Computed values

DFT (PBEsol) gives HfO$_{2}$ (Pbcn) an energy relative to the Pa$\bar{3}$ phase of -118.3 meV per atom.

HSE06@PBE gives Ge2N2O (Cmc21) a theoretical bandgap of 4.09 eV.

DFT (PBEsol) gives In$_{3}$GaTe$_{3}$Se (Immm) (uniaxially strained by +0.8% along [100]) a theoretical bandgap of 0.00 eV.

DFT (PBEsol) predicts that BaSrHfZrO6 (R-3m) (+1% uniaxial strain along [1-100]) has a mean transverse normal strain of -0.263 %.

PET-OMAD-S (machine-learned potential) gives tetragonal ZrO$_{2}$ (+1.2% (001) biaxial strain) an E$_{strain}$ of 5.289 meV per atom and a mean biaxial stress (tension positive) of 6.264 GPa.

PET-OMat-S (machine-learned potential) gives cubic CuRh$_{2}$O$_{4}$ (uniaxially strained by +0.75% along [110]) an E$_{strain}$ of 0.250 meV per atom and a stress along the uniaxial loading direction (positive for tension) of 0.928 GPa.

DFT (PBEsol) predicts that ordered SnSe$_{1.25}$S$_{0.75}$ (Cm) (+1% (010) biaxial strain) has a cell volume per atom of 25.6 Å^3/atom.

DFT (PBEsol) predicts that AlCNi$_{3}$ (Pm$\bar{3}$m) (+4.5% axial strain along [110] at fixed cross-section) has a N(E) within ~0.2 eV of E$_{F}$ of 0.440 states/eV per atom, an E$_{strain}$ of 18.48 meV per atom and a stress along the uniaxial loading direction (positive for tension) of 12.48 GPa.